Simulation summary

A neutral N atom on Ge's site in Cl/Ge(110) (A = 1.36 nm² per surface cell) was studied in r2SCAN+rVV10 (remark: this method missed its lab check; includes a rearrangement of the surface; includes the strain of a crowded layer; other bonds change too; the dopant has lost some of that site's bonds), where its surface segregation energy from the 6th atomic layer, negative if favorable equals -0.77 eV. Within rev-vdW-DF2//r2SCAN+rVV10, a neutral Zn atom on Ga's site in clean (110)-oriented GaP surface (A = 1.25 nm² per surface cell) (remark: r2SCAN+rVV10 missed its lab check) is found to have a surface segregation energy from the 6th atomic layer, negative if favorable of -0.09 eV, an E_seg (layer 6 → layer 2), negative if favorable of 0.01 eV, a ΔE_seg(L6→L3), negative for favourable segregation of -0.02 eV and a fourth-layer segregation energy, referenced to the sixth layer, negative if favourable of -0.01 eV. A neutral Al atom on In's site in clean (110)-oriented InSb surface (A = 1.80 nm² per surface cell) was studied in ωB97M-V//r2SCAN+rVV10 (remark: r2SCAN+rVV10 missed its lab check), where its surface segregation energy from the 6th atomic layer, negative if favorable equals 0.23 eV, its E_seg (layer 6 → layer 2), negative if favorable equals -0.02 eV, its ΔE_seg(L6→L3), negative for favourable segregation equals -0.01 eV and its fourth-layer segregation energy, referenced to the sixth layer, negative if favourable equals 0.00 eV.